{"compound": "Hf3NbV8", "space_group": "Cm", "system": "neutral hafnium monovacancy (next to 3 Hf, 1 Nb and 12 V), supercell size: 36 atoms", "method": "HSE06 hybrid DFT", "electronic density of states near the Fermi level (within about 0.4 eV) [states/eV per atom]": 0.987}
{"compound": "TiTaFeCo", "space_group": "F-43m", "system": "neutral antisite tantalum on the cobalt sublattice, supercell size: 32 atoms", "method": "DFT (PBEsol)", "electronic density of states near the Fermi level (within about 0.4 eV) [states/eV per atom]": 0.901, "spin polarization around the Fermi energy [%]": 19.55, "maximum atom-resolved spin moment [Bohr magnetons]": 1.019}
{"compound": "Zr10AlSnSb4", "space_group": "C2", "method": "HSE06 hybrid DFT", "electronic density of states near the Fermi level (within about 0.4 eV) [states/eV per atom]": 0.539}
{"compound": "ScCoPdAl", "space_group": "F-43m", "system": "neutral cobalt monovacancy, supercell size: 32 atoms", "method": "r2SCAN meta-GGA", "electronic density of states near the Fermi level (within about 0.4 eV) [states/eV per atom]": 0.366, "spin polarization around the Fermi energy [%]": 33.00, "total spin magnetic moment of the cell [Bohr magnetons]": 6.062, "maximum atom-resolved spin moment [Bohr magnetons]": 1.413}
{"compound": "Ge6Si5C", "space_group": "Pm", "system": "arsenic substitutional on germanium (site 2 of 6), substituted fraction x = 1/12", "method": "DFT-LDA", "electronic density of states near the Fermi level (within about 0.4 eV) [states/eV per atom]": 0.144}
{"compound": "MgScTiS4", "space_group": "Imma", "system": "neutral antisite scandium on the magnesium sublattice, supercell size: 28 atoms", "method": "DFT (PBEsol)", "electronic density of states near the Fermi level (within about 0.4 eV) [states/eV per atom]": 0.456, "spin polarization around the Fermi energy [%]": 29.49, "total spin magnetic moment of the cell [Bohr magnetons]": 3.786, "maximum atom-resolved spin moment [Bohr magnetons]": 0.660}
{"compound": "Pd4Sn", "space_group": "Fdd2", "system": "neutral palladium monovacancy (12-fold site), supercell size: 30 atoms", "method": "SG4", "electronic density of states near the Fermi level (within about 0.4 eV) [states/eV per atom]": 0.638}
{"compound": "La12PdAuIn4", "space_group": "P-62m", "method": "DFT (PBEsol)", "electronic density of states near the Fermi level (within about 0.4 eV) [states/eV per atom]": 1.197, "Hill-averaged shear modulus GH [GPa]": 17.56, "isotropic Young's modulus in the Voigt–Reuss–Hill (VRH) scheme [GPa]": 46.41, "elastic tensor component C11 [GPa]": 69.41, "elastic tensor component C12 [GPa]": 34.96, "elastic tensor component C13 [GPa]": 34.61}